| compound | symmetry | case | theory | remark | Mg 2p core-level shift with respect to Mg_In in the -1 charge state [eV] |
|---|---|---|---|---|---|
| bixbyite In2O3 | Ia-3 | Hf on In's site next to Mg on In's site, charge 0, on the In site with 6 O at 2.13 to 2.23 Å and the In site with 6 O at 2.18 Å, atom: Mg with 6 O at 2.11 to 2.25 Å, part of the defect | PBEsol ΔSCF on r2SCAN geometries | such values missed their lab check, which had only other elements; the frozen core may make Mg's shifts 10 to 20% too large | 0.51 |